Simulation summary

amorphous SiO2 with 4.1 F per nm², butanethiol adsorbed, 1.45 nm² cell, gas at 10 Pa by transition-state theory on rev-vdW-DF2//r2SCAN+rVV10 (remark: not checked against measurements; one patch of a glass that a learned potential made; the slab has a lower form) -> log10 θ$_{eq}$ of the intact molecule at 250 °C, neglecting reactions -8.3